| formula | space group | system | theory | remark | result |
|---|---|---|---|---|---|
| loss of I⁻ from SOI2 on gas-phase electron attachment to leave neutral SOI | - | - | B2GP-PLYP-D3(BJ)//ωB97X-D3(BJ) | not checked against measurements | thermochemical threshold energy at 0 K -1.86 eV |
| pristine cobalt (0001) substrate | - | Mo atom (bonded to 6 C, and to 2 Co of the surface) of intact adsorbed Mo(CO)6, coverage 1.19 per nm² | RPBE ΔSCF on r2SCAN+rVV10 geometries | not checked against measurements; at best metastable, as a reacted form is lower; less sure for a transition metal in a compound | core-level Mo 3d5/2 binding-energy shift (relative to Mo bonded to 6 C in gaseous hexacarbonylmolybdenum, after adding the adsorbate-free surface's work function) -2.04 eV |
| bare amorphous HfO2 | - | ligand transfer O* + TiF4 → O-TiF3* + F*, which hands F to a top Hf atom (originally bonded to 5 O), 1.19 nm² cell | r2SCAN+rVV10 | one patch of a glass that a learned potential made | length of the new F-Hf bond in the product 1.90 Å; length of the new Ti-O bond in the product 1.79 Å |
| perovskite SrTiO3 with 2 Zr for Ti in 8 formula units | - | one quasi-random cell, stress-free, space group Cc | r2SCAN+rVV10 | not checked against measurements | effective coordination number of Zr 6; largest displacement of Zr from its ideal site 0.03 Å; mean bond length of Ti 1.949 Å; shortest bond of Ti 1.843 Å; effective coordination number of Ti 5.6; largest displacement of Ti from its ideal site 0.15 Å |
| reaction Nb(N(CH3)2)5(g) + Si2H6(g) → NbSi2(s) + 5 CH3NCH2(g) + 11/2 H2(g) | - | - | CCSD(T) with measured sublimation enthalpies and rev-vdW-DF2's formation energy of the solid | - | reaction enthalpy at 298 K 3.09 eV |
| (100)-oriented Si0.5Ge0.5 with a 2×1 surface whose dimer atoms each carry one H | - | etch step (*Si)SiF3 + HF(g) → *SiH + SiF4(g) (HF breaking the last Si-Si back bond; once the site has reacted with 2 HF), at the Si that starts bonded to F at 1.58, F at 1.59, F at 1.59 and Si at 2.33 Å, whose 2.33 Å bond breaks, 1.22 nm² cell | r2SCAN+rVV10 | one random arrangement of the alloy | change in the cell's outward dipole (at the transition state, from the surface before the step) -0.08 e Å; Hirshfeld charge of the reacting F atom (at the transition state) -0.11 e; Hirshfeld charge of the reacting H atom (at the transition state) 0.05 e |
| a-Si3N4 | - | reaction Si-N + H2S → Si-SH + H-N of one molecule with one Si-N bond, at one 1.65 Å bond picked as typical, with the attacked Si bonded to 4 N, and the leaving N to 2 Si at an angle of 129° to the bond, in the product | r2SCAN+rVV10 | a learned potential made the glass; other bonds change too; the attacked bond doesn't fully break | Bader charge of the attacked Si 3.12 e; Bader charge of the leaving N -1.98 e; Bader charge of the molecule's S -0.83 e; Bader charge of the transferred H 0.42 e |
| hydrolytic Si–O cleavage facilitated by aqueous F⁻ in a Si(OSiH3)(OH)2-OSiH3 cluster representing SiO2 | - | 3 further explicit waters, etchant at 1 mol/L, associative path | PBE0-D3(BJ)/SMD//B3LYP-D4 | this method missed its lab check | Gibbs energy of the reactant complex relative to the separated reactants (25 °C) 4.9 kJ/mol; Gibbs energy of the first transition state relative to the separated reactants (Si-O forms, 25 °C) 62.9 kJ/mol; Gibbs energy of the first intermediate relative to the separated reactants (adduct, 25 °C) 58.1 kJ/mol; Gibbs energy of the second transition state relative to the separated reactants (H transfer, 25 °C) 63.4 kJ/mol; Gibbs energy of the second intermediate relative to the separated reactants (adduct, 25 °C) 54.6 kJ/mol; Gibbs energy of the third transition state relative to the separated reactants (H transfer, 25 °C) 70.5 kJ/mol |
| hydroxylated α-Al2O3 (0001) facet with bridge-bonded OH at a surface concentration of 15.3/nm² | - | Cl atom (bonded to Ge; accepting 2 H bonds from O; one of 2 alike) of intact adsorbed GeCl2, coverage 0.73 per nm² | r2SCAN on r2SCAN+rVV10 geometries | - | Bader charge of Cl (ground state) -0.63 e; Bader charge of Cl (with the core hole, counting its charge) 0.06 e; adsorbate's gain of Bader electrons with the core hole (which overstates the charge transfer) 0.16; range of the initial-state Cl 2p3/2 shifts over the like atoms (highest less lowest) 0.12 eV |
| SiH3OC(CH3)(CHC(CH3)(O))/CoSi2(110) (Co/Si termination) | - | - | optB88-vdW//rev-vdW-DF2 | the same calculation in rev-vdW-DF2 missed its lab check; a lower, chelated state may have been missed; some starts fell apart, so it may be short-lived | adsorption energy (negative if bound) -1.95 eV; formation energy (against CH4(g), H2O(g), SiH4(g) and H2(g)) 3.05 eV |
| an isolated pair of neutral Al and Hf atoms | - | lowest electronic state found, positive if the Hf end is positive | scalar-relativistic r2SCAN | - | dipole moment (0.6 Å apart) 3.59 D; dipole moment (0.7 Å apart) 3.04 D; dipole moment (0.8 Å apart) 3.10 D; dipole moment (0.9 Å apart) 3.13 D; dipole moment (1 Å apart) 1.83 D; dipole moment (1.1 Å apart) 1.96 D |
| Gd-doped monoclinic Hf0.5Zr0.5O2 (P21/c) with Gd on 6.25% of cation sites and charge-compensating vacancies on 1.56% of O sites | - | clamped to the polar phase's (111) plane at +3% biaxial strain, in its own lowest orientation, one quasi-random Hf15Zr15Gd2O63 cell | r2SCAN+rVV10 | - | mean Born effective charge of Gd 3.96 e; mean Born effective charge of Hf 5.16 e; mean Born effective charge of Zr 5.24 e; mean Born effective charge of O -2.60 e |
| an isolated pair of neutral Be and Rh atoms | - | lowest electronic state found, the interaction energy over the bare nuclei's repulsion | scalar-relativistic r2SCAN | not checked against measurements | screening function (0.4 Å apart) 0.113; screening function (0.45 Å apart) 0.0911; screening function (0.5 Å apart) 0.0744; screening function (0.6 Å apart) 0.0511; screening function (0.7 Å apart) 0.0353; screening function (0.8 Å apart) 0.0239 |
| 2H-WSe2 | P63/mmc | Si on Se's site | r2SCAN+rVV10 | - | unpaired electrons (charge 0) 0.0; unpaired electrons (charge -1) 1; unpaired electrons (charge -2) 0.0; local moment on the Si atom (charge -1, in its PAW sphere) 0.22 μB |
| amorphous In-Ga-Zn oxide (In:Ga:Zn = 5:1:6) | - | O atom (bonded to 2 In, 1 Ga and 1 Zn; 3.50 Å from the defect) at an O vacancy (charge +2; the missing O was bonded to 2 In and 2 Zn; nearest metals Zn at 2.3 Å, In at 2.4 Å, Zn at 2.5 Å, In at 2.6 Å and Zn at 3.0 Å) | DFT (r2SCAN) | such values missed their lab check; a learned potential made the glass | quadrupole coupling C_Q of ¹⁷O 2.23 MHz; field-gradient asymmetry η 0.62 |
| bare monoclinic ZrO2(-111) | - | Zr atom (in C6H18N3Zr; bonded to 3 N, and to 3 O of the surface) of reacted Zr(NMe2)4 (split into C6H18N3Zr (on O and Zr) and C2H6N (on Zr)), coverage 0.75 per nm² | PBEsol ΔSCF on r2SCAN+rVV10 geometries | its lab check passed, but had no case like this; other products may be lower; less sure for a transition metal in a compound | core-level Zr 3d5/2 binding-energy shift (relative to the substrate's own line) -0.56 eV |
| amorphous SiO2 surface with an OH density of 4.1 nm⁻² | - | (cyclopentadienyl)tris(dimethylamido)hafnium adsorbed on a full inhibitor layer of bis(dimethylamino)dimethylsilane (bound by SiMe2(NMe2)2 + H* → SiC4H12N* + C2H7N; 2.1 per nm²), 1.45 nm² cell | r2SCAN+rVV10 | not checked against measurements; one patch of a glass that a learned potential made; the slab has a lower form | molecular adsorption energy (negative if bound) -0.79 eV |
| clean C54-TiSi2(001) | - | reaction [C4H9O3P]* + Ru(tmm)(CO)3 → [C4H9O3P]Ru(tmm)(CO)2* + CO (Ru(tmm)(CO)3 = tricarbonyl(trimethylenemethane)ruthenium) at a full inhibitor layer of butylphosphonic acid (bound by BuPO3H2 → PC4H10O3* + H*; 3.8 per nm²), 1.57 nm² cell | rev-vdW-DF2//r2SCAN+rVV10 | not checked against measurements; the slab has a lower form | transition-state energy (relative to the separated reactants) 1.59 eV; activation barrier (from the adsorbed state) 2.21 eV; reaction energy (from the separated reactants to the adsorbed products) 1.41 eV; reaction energy (from the separated reactants to the separated products) 1.26 eV |
| InCa | I4/mmm | r2SCAN structure | DFT (r2SCAN) | - | mean Fermi velocity 6.96 ×10⁵ m/s |
| amorphous InGaZnO4 of low density (4.75 g/cm³) | - | In atom (bonded to 5 O; 3.87 Å from the defect) at an O vacancy holding one H (charge -1; as H on metal; the missing O was bonded to 1 In, 1 Ga and 1 Zn; nearest metals Zn at 1.6 Å, Ga at 2.0 Å, In at 2.5 Å, Ga at 3.2 Å and Zn at 3.7 Å) | DFT (r2SCAN) | such values missed their lab check, which had only other elements; a learned potential made the glass; metals trap two of the electrons, and in HSE06 such forms are almost never as stable as charge +1 | quadrupole coupling C_Q of ¹¹⁵In -203 MHz; field-gradient asymmetry η 0.84 |
| decomposition of surface-bound CH3CHCH2 to surface-bound CH3CHCH and hydrogen adatom on Mo(110) | - | - | harmonic transition-state theory on rev-vdW-DF2 | this method missed its lab check on barriers | log10 of the forward rate constant in s⁻¹ (200 °C) 10.2; log10 of the forward rate constant in s⁻¹ (300 °C) 10.8; log10 of the forward rate constant in s⁻¹ (400 °C) 11.2; log10 of the backward rate constant in s⁻¹ (300 °C, per site at unit coverages) 5.0; log10 of the reaction probability per collision from the gas (300 °C) 0.0 |
| rock salt Al0.67Sc0.33N with Ga on 16.7% of the cation sites | - | stress-free, one quasi-random Al24Sc16Ga8N48 cell | DFT-PBEsol | the same calculation in r2SCAN+rVV10 missed its lab check | energy relative to the wurtzite phase 111.8 meV per formula unit |
| clean (111) surface of copper | - | reaction [CH3S]* + HfCp(NMe2)3 → NMe2* + [CH3S]Hf(C5H5)(NMe2)2 (HfCp(NMe2)3 = (cyclopentadienyl)tris(dimethylamido)hafnium) at a full inhibitor layer of methanethiol (bound by MeSH → CH3S* + ½ H2; 6.1 per nm²), less one molecule per cell,, 1.48 nm² cell, gas at 10 Pa | transition-state theory on rev-vdW-DF2//r2SCAN+rVV10 | not checked against measurements; with estimated vibrations | log10 of the net rate per site in s⁻¹, ignoring competing reactions (150 °C) -13.4; log10 of the net rate per site in s⁻¹, ignoring competing reactions (250 °C) -11.4; log10 of the net rate per site in s⁻¹, ignoring competing reactions (350 °C) -9.9 |
| methylated silica glass (SiCOH) with equal numbers of methyl groups and Si atoms (simulation cell Si22C22O33H66) | - | reaction Si-O + H2O → Si-OH + H-O of one molecule with one Si-O bond, at one 1.63 Å bond picked as typical, with the attacked Si bonded to 3 O and 1 C, and the leaving O to 2 Si at an angle of 130° to the bond | r2SCAN on r2SCAN+rVV10 geometries | barely checked against measurements; the glass is a bond-switching model; probably about 0.2 eV too low, to judge by coupled cluster on molecules | transition-state energy (relative to the free gas and the empty glass) 1.38 eV; activation barrier (from the molecule's lowest state beside the bond) 1.67 eV |
| gaseous SbHF | - | name: fluorohydridoantimony | ωB97M-V//ωB97X-D3(BJ) | - | change in the cation's energy on relaxing from the neutral's geometry -0.06 eV; change in the anion's energy on relaxing from the neutral's geometry -0.08 eV |
| surface reaction H2(ads) → 2 H(ads) on Ir(111) with 2.5 preadsorbed EtCp ligands per nm² | - | 1.61 nm² cell | RPBE//rev-vdW-DF2 | not checked against measurements; it may split as it lands | reaction energy (each species adsorbed separately) -0.55 eV |
| clean (110) surface of tungsten | - | reaction CH3O3S* + H2O → MeSO3H + OH* at a full inhibitor layer of methanesulfonic acid (bound by MeSO3H → CH3SO3* + ½ H2; 6.1 per nm²), 1.48 nm² cell, gas at 10 Pa | transition-state theory on rev-vdW-DF2//r2SCAN+rVV10 | r2SCAN+rVV10 missed its lab check on layers' densities and losses; a higher saddle may lie on the way; a lower path may exist; includes a rearrangement of the surface; the top comes before the co-reactant splits | Arrhenius activation energy of the reaction from the adsorbed state (250 °C) 2.08 eV; log10 of the rate constant of the reaction from the adsorbed state in s⁻¹ (250 °C) -6.9 |
| amorphous In-Ga-Zn oxide (In:Ga:Zn = 1:2:1) | - | Zn atom (bonded to 4 O; 3.71 Å from the defect) at an O vacancy holding two H (charge +2; as one H on metal and a hydroxyl; the missing O was bonded to 1 In, 2 Ga and 1 Zn; nearest metals Ga at 1.7 Å, Ga at 2.2 Å, In at 2.4 Å, Zn at 2.5 Å and Zn at 3.6 Å) | DFT (r2SCAN) | not checked against measurements; a learned potential made the glass; without the cell's charged background, about 0.2 eV higher per unit of positive charge; with the core hole its sign may differ | initial-state Zn 1s binding-energy shift (relative to its element's mean in the defect-free film) 0.07 eV; initial-state Zn 1s binding-energy shift (relative to the same atom without the defect) 0.28 eV |
| protonolysis reaction TiI4 + HN(CH3)2 → Ti(N(CH3)2)I3 + HI in the gas phase | - | - | transition-state theory with Eckart tunneling on ωB97M-V//ωB97X-D3(BJ) | this method missed its lab check on rates | log10 of the rate constant in cm³ molecule⁻¹ s⁻¹ (100 °C, high-pressure limit) -17.4; log10 of the rate constant in cm³ molecule⁻¹ s⁻¹ (200 °C, high-pressure limit) -16.6; log10 of the rate constant in cm³ molecule⁻¹ s⁻¹ (300 °C, high-pressure limit) -16.0; log10 of the rate constant in cm³ molecule⁻¹ s⁻¹ (400 °C, high-pressure limit) -15.6 |
| Pd2Si | P-62m | free-standing (11-20) nanofilm (thickness 0.32 nm), 5 atomic layers, unlike faces with the top one Pd-terminated and cut 0.44 Å above the next Pd layer, 300 K, current along [1-100] | RPBE on rescaled r2SCAN geometries | not checked against measurements | ballistic conductance per width (Fermi level shifted by -0.2 eV) 1.57 G₀/nm; ballistic conductance per width (Fermi level shifted by -0.1 eV) 1.49 G₀/nm; ballistic conductance per width (Fermi level shifted by +0.1 eV) 2.35 G₀/nm; ballistic conductance per width (Fermi level shifted by +0.2 eV) 2.55 G₀/nm |
| GaN(0001) with 3/4 ML of Cl (1 ML = one per top-layer Ga atom) | - | surface Cl atom (bonded to Ga; 0.2 Å below the surface's top heavy atom; one of 3 alike) | r2SCAN on r2SCAN+rVV10 geometries | the slab has an unscreened polarization field | Bader charge of Cl (ground state) -0.59 e; Bader charge of Cl (with the core hole, counting its charge) 0.04 e |
| gaseous NbBr4 | - | 10 Pa in 100 Pa of N2 | unimolecular rate theory on CCSD(T)//PBE0-D3(BJ) | the same calculation in ωB97M-V missed its lab check on main-group rates | log10 of an upper bound on the total one-step unimolecular decomposition rate in s⁻¹ (100 °C) -29.9; log10 of an upper bound on the total one-step unimolecular decomposition rate in s⁻¹ (200 °C) -20.3; log10 of an upper bound on the total one-step unimolecular decomposition rate in s⁻¹ (300 °C) -14.2; log10 of an upper bound on the total one-step unimolecular decomposition rate in s⁻¹ (400 °C) -10.1; temperature at which an upper bound on the total one-step unimolecular decomposition rate reaches 0.01 s⁻¹ 790 °C |